Computed values

Within ωB97M(2)//PBE0-D3(BJ), the gas-phase reaction CH3NHCHCH2 → CH3NH2 + C2H2 (remark: not checked against measurements) is found to have an enthalpy of reaction at 298 K of 156.2 kJ mol⁻¹.
the gas-phase reaction Rh(MeCp)(CO)2 + H2 → RhH(CO)2 + MeCpH was studied in CCSD(T)//PBE0-D3(BJ) (remark: not checked against measurements), where its enthalpy of reaction at 298 K equals 189.9 kJ mol⁻¹.
Within PBE0-D3(BJ)//ωB97X-D3(BJ), the gas-phase insertion TaF5 + SiCl2 → Ta(SiCl2F)F4 (remark: the same calculation in ωB97M-V missed its lab check on transition metals' reaction enthalpies) is found to have a ΔH_rxn at 298 K of -110.6 kJ mol⁻¹.
the gas-phase reaction WO2Br2 → WO2Br + Br was studied in optB88-vdW//PBE0-D3(BJ) (remark: not checked against measurements), where its enthalpy of reaction at 298 K equals 389.7 kJ mol⁻¹.
Within ωB97M(2)//PBE0-D3(BJ), the gas-phase reaction Mn(Me-amd)2 + H2O → Mn(OH)(Me-amd) + HMe-amd (Me-amd: N,N'-dimethylacetamidinato) (remark: not checked against measurements) is found to have an enthalpy of reaction at 298 K of 44.3 kJ mol⁻¹.
Within PBE0-D3(BJ), the gas-phase reaction Ga(NMe2)3 + H2S → Ga(NMe2)2(SH) + HNMe2 (remark: not checked against measurements) is found to have an enthalpy of reaction at 298 K of -62.0 kJ mol⁻¹ and a ΔS(298 K, 1 bar) for the reaction of 35 J/(mol K).
Within optB88-vdW//PBE0-D3(BJ), the gas-phase reaction BH3 → BH2 + H (remark: not checked against measurements) is found to have an enthalpy of reaction at 298 K of 433.2 kJ mol⁻¹.
Within rev-vdW-DF2//PBE0-D3(BJ), the gas-phase reaction RuOF4 → RuF4 + O (remark: not checked against measurements) is found to have an enthalpy of reaction at 298 K of 456.3 kJ mol⁻¹.
the formation of IrH(CH₃O)(acac) from Ir(acac) and CH₃OH via gas-phase oxidative addition (acac: acetylacetonate) was studied in r2SCAN-D4//ωB97X-D3(BJ) (remark: the same calculation in ωB97M-V missed its lab check on transition metals' reaction enthalpies), where its ΔH_rxn at 298 K equals -204.7 kJ mol⁻¹.
the gas-phase reaction CH2F2 → CH2F + F was studied in ωB97M(2)//PBE0-D3(BJ) (remark: not checked against measurements), where its enthalpy of reaction at 298 K equals 496.0 kJ mol⁻¹.
Within ωB97M(2)//PBE0-D3(BJ), the gas-phase reaction RuHF2 → RuF + HF (remark: not checked against measurements; spin-orbit coupling is treated only roughly) is found to have an enthalpy of reaction at 298 K of 188.8 kJ mol⁻¹.
Within ωB97M(2)//PBE0-D3(BJ), the gas-phase reaction Ga(hfac) + H2O → Ga(OH) + Hhfac (hfac: hexafluoroacetylacetonato) (remark: not checked against measurements) is found to have an enthalpy of reaction at 298 K of 64.6 kJ mol⁻¹.
Within ωB97M(2)//PBE0-D3(BJ), the gas-phase reaction SiH3OCH(CH2N(CH3)2)(CH3) → CH3N(CH3)CH2C(CH3)O + SiH4 (remark: not checked against measurements) is found to have an enthalpy of reaction at 298 K of 145.0 kJ mol⁻¹.
the gas-phase reaction cyclo[CH2CH2CH2CHCH] → CpH + H2 was studied in ωB97M(2)//PBE0-D3(BJ) (remark: not checked against measurements), where its enthalpy of reaction at 298 K equals 104.5 kJ mol⁻¹.
Within PW6B95-D3(BJ)//ωB97X-D3(BJ), the gas-phase abstraction Ru(dmbd)(CO)3 + H → Ru(CH3C(CH2)C(CH2)CH2)(CO)3 + H2 (dmbd: 2,3-dimethylbutadiene) (remark: the same calculation in ωB97M-V missed its lab check on transition metals' reaction enthalpies) is found to have a ΔH_rxn at 298 K of -48.6 kJ mol⁻¹.
the gas-phase reaction SiH2(NEt2)2 → Si(NEt2)2 + H2 was studied in r2SCAN-D4//PBE0-D3(BJ), where its enthalpy of reaction at 298 K equals 143.9 kJ mol⁻¹.